{"formula": "rock-salt SrPo", "xc": "HSE06", "lattice thermal conductivity in its best direction at 300 K by the Boltzmann equation in HSE06 [W/(m K)]": 5.60}
{"formula": "M-YTaO4", "sg": "C2/c, no. 15", "xc": "HSE06", "lattice thermal conductivity in its best direction at 300 K by the Boltzmann equation in HSE06 [W/(m K)]": 6.46}